{"formula": "BiSb3O9", "sg": "P21/m", "xc": "r2SCAN+rVV10", "formation energy from the elements [eV per atom]": -1.53}
{"formula": "Mo₂Zn₃O₉", "sg": "#11", "xc": "DFT (r2SCAN)", "G-modulus [GPa]": 28, "E-modulus [GPa]": 71}
{"formula": "SnHf₃O₈", "sg": "#1", "xc": "DFT (r2SCAN)", "V/N [Å^3/atom]": 11.7}
{"formula": "YDyO₃", "sg": "#5", "xc": "DFT (r2SCAN)", "V/N [Å^3/atom]": 14.9}
{"formula": "Cr₂SiO₄", "sg": "#70", "xc": "r2SCAN+rVV10", "maximum local magnetic moment [μ_B]": 2.87, "saturation magnetisation μ_0M_s [T]": 0.00, "E(lowest non-FM order) − E(FM) [meV per magnetic atom]": -233}
{"formula": "Fe₅YSi₃", "sg": "#123", "xc": "DFT (r2SCAN)", "formation energy from the elements [eV per atom]": -0.38}
{"formula": "Ge₃WO₆", "sg": "#15", "xc": "r2SCAN+rVV10", "G-modulus [GPa]": 17, "E-modulus [GPa]": 42}
{"formula": "La₂B₃C₂", "sg": "#65", "xc": "DFT (r2SCAN)", "total magnetic moment per atom [μB per atom]": 0.00}
{"formula": "TlPt2Se3", "sg": "P-3m1", "xc": "DFT (r2SCAN)", "total magnetic moment per atom [μB per atom]": 0.00}
{"formula": "Zn₂MnBa₂Sb₂O₂", "sg": "#139", "xc": "DFT (r2SCAN)", "volumetric mass density [g/cc]": 6.27, "decomposition energy ΔEd (compound minus competing phases) [meV per atom]": 33, "E_coh [eV per atom]": 3.76, "electronic density of states at the Fermi level N(EF) [per eV per atom]": 0.04}
{"formula": "α-MoMnO₄", "case": "gap: own, wavelength: 589, thickness: 30", "xc": "r2SCAN+U", "theoretical optical absorption edge minus bandgap [eV]": 0.13, "theoretical Kane energy at the minimum direct band gap [eV]": 0.00, "n at 589 nm": 2.29, "double refraction for 589 nm light": 0.091, "expt.": "refractive index 2.11 (mean index, strongly birefringent)"}
{"formula": "SnIn₄Se₄", "sg": "#205", "xc": "DFT (r2SCAN)", "V/N [Å^3/atom]": 29.9}
{"formula": "Bi₂Mg₂La", "sg": "#164", "case": "(10-11)-oriented surface", "xc": "DFT (PBEsol)", "vacuum work function [eV]": 3.52}
{"formula": "Zn₃Zr₃N", "sg": "#227", "xc": "DFT (r2SCAN)", "net transport spin polarization along the majority-spin direction [%]": 0.00, "lowest intraband plasma frequency over all polarization directions [eV]": 1.92, "highest Drude plasma frequency along any direction [eV]": 1.92, "bulk resistivity times mean free path, ρ0λ [10⁻¹⁶ Ω m²]": 31.6, "ρλ along the best axis [10⁻¹⁶ Ω m²]": 31.6, "highest ρλ among the transport axes [10⁻¹⁶ Ω m²]": 31.6}
{"formula": "HgMgGe₂P₄", "sg": "#82", "case": "temperature: 300", "xc": "hybrid DFT (HSE06)", "BTE-predicted c-direction phonon thermal conductivity κph at 300 K in HSE06 [W/(m·K)]": 6.54}
{"formula": "Ti4CN", "sg": "Imma", "xc": "DFT (r2SCAN)", "bulk modulus K [GPa]": 159}
{"formula": "Cd₇Ag", "sg": "#225", "case": "(110)-oriented surface", "xc": "DFT (r2SCAN)", "surface energy per unit area [J/m2]": 0.51}
{"formula": "Ru₂Ba₃O₇", "sg": "#139", "case": "double counting: following, kelvin: 600", "xc": "r2SCAN+DMFT at 600 K, paramagnetic", "PM-state E_gap (DMFT) [eV]": 0.0}
{"formula": "ZrAl3-type Pd3In", "sg": "I4/mmm", "xc": "DFT (r2SCAN)", "total magnetic moment per atom [μB per atom]": 0.00}
{"formula": "AlGa₂Fe₆", "sg": "#164", "case": "double counting: fixed, bands: r2scan, kelvin: 600, wavelength: 5000", "xc": "r2SCAN+DMFT at 600 K with a fixed double counting, paramagnetic, from the conductivity under 0.5 eV", "ħω_p (DMFT, σ(ω) integrated from 0 to 0.5 eV) [eV]": 3.92}
{"formula": "Mn₂NiTe₄", "sg": "#227", "xc": "r2SCAN, for the best-conducting or the mean polarisation", "remark": "above a zero of ε1 at 1.47 eV that is too damped to count", "lowest plasmon energy (best-conducting or mean polarization) [eV]": 16.74}
{"formula": "Nb₃TiO₆", "sg": "#148", "xc": "r2SCAN+U+rVV10", "bulk modulus K [GPa]": 167}
{"formula": "ZnNdSbO", "sg": "#129", "xc": "hybrid DFT (HSE06)", "remark": "4f levels left out", "theoretical VBM–CBM gap [eV]": 0.82}
{"formula": "Na₂CsAsO₄", "sg": "#121", "xc": "Boltzmann equation in r2SCAN", "ratio of coherence conductivity κc to total lattice thermal conductivity κL at 300 K (BTE with the r2SCAN functional) [%]": 15.39, "κL,max/κL,min (r2SCAN, 300 K)": 1.24, "lattice thermal conductivity along the least conductive direction at 300 K (r2SCAN) [W/(m·K)]": 1.32, "mean fractional phonon linewidth ⟨Γ/ω⟩ at T = 300 K from r²SCAN [%]": 4.8, "direction-averaged lattice contribution to the thermal conductivity at 300 K from Boltzmann transport theory at the r2SCAN level [W/(m·K)]": 1.53}